Computed values

When SbVO4 (Pbcn) is calculated with DFT-r2SCAN, the formation energy from the elements is -2.1 eV/atom.

When the point defect Au_{Zr}^0 in AgAuZrHf (No. 99) (32 atoms per supercell, pure elements as reference) is calculated with DFT-r2SCAN, the formation energy E_f is 0.7 eV.